DFT results

Compound; Symmetry; System; Theory; Average outward relaxation of the first-neighbor shell around the defect [Å]; Largest host-atom relaxation distance [Å]
Zn3InGaO6; R3m; neutral Zn vacancy (site 2 of 3), 33-atom cell; DFT-PBEsol; 0.300; 0.364
wurtzite CdS; No. 186; neutral missing sulfur atom (v_S), 36 atoms/cell; DFT-r2SCAN; -0.389; 0.670